SnGe3Se3Te(010) slab (space group Cm), 4.1 Å slab | r2SCAN | ionization potential: 5.01 eV
Hf4ZrSSe9 (space group Cm) | LDA (remark: doubtful: it includes the strain energy of another functional's geometry) | ΔHf: -1.41 eV/atom
MgZn3Mo4O16 (space group C2) | HSE06 | average volume per atom: 11.0 Å³/atom
Zr5Pt3 (space group P6_3/mcm), hafnium at the zirconium position (Hf_Zr) (8-fold site), 1 in every 20 substituted | HSE06 | D(E) averaged from about 0.4 eV below to about 0.4 eV above EF: 0.637 states/eV per atom
YbMgGe (space group Pnma) | PBEsol | D(E) averaged from about 0.4 eV below to about 0.4 eV above EF: 4.772 states/eV per atom
W4Sn2TeS7Se4 (space group P1), long dopant–dopant distance | B1WC (remark: doubtful: the cells may differ in a second way, such as a distortion that only some of them made, so their differences needn't come from the stated change) | theoretical largest energy gap near the Fermi level: 0.968 eV | theoretical energy separation between the highest filled and lowest empty states: 0.968 eV
V2Mo2Al3 (space group R-3m), neutral Mo vacancy, 28-atom cell | r2SCAN | D(E) averaged from about 0.4 eV below to about 0.4 eV above EF: 0.579 states/eV per atom
MnPd5As (space group P4/mmm) | r2SCAN | a: 3.965 Å | c-axis lattice parameter: 6.932 Å